Simulation summary

Within DFT (PBEsol), CaAl2Si2-type BaCd2As2 (P-3m1, No. 164) is found to have an atomic volume of 26.7 A^3/atom.
monoclinic Cd2 Mg6 S7 Se1 (Cm, No. 8) was studied in PET-OMAD-S (machine-learned potential), where its atomic volume equals 23.5 A^3/atom.
orthorhombic Al4 As3 Sb1 (Pmm2, No. 25) ((100) in-plane biaxial strain of -2.4%) was studied in DFT (PBEsol), where its atomic volume equals 23.6 A^3/atom.
L12 HfAl3 was studied in DFT (PBE), where its atomic volume equals 17.1 A^3/atom.